Formula	Symmetry	Case	Theory	Result
SnGe3S4	Pm	at 600 K	r²SCAN+rVV10	lattice thermal conductivity (a) 1.2 W/(m K); lattice thermal conductivity (b) 3.4 W/(m K); lattice thermal conductivity (c) 0.74 W/(m K)
beta-lead dioxide	-	at a temperature of 300 K	DFT-r2SCAN	lattice thermal conductivity 13 W/(m K); isotopically pure lattice thermal conductivity 13 W/(m K); lattice thermal conductivity in 100 nm grains 9.0 W/(m K); lattice thermal diffusivity 5.3 mm²/s; isochoric heat capacity 2.40 MJ/(m³ K); heat capacity weighted anharmonic linewidth percent of frequency 1.9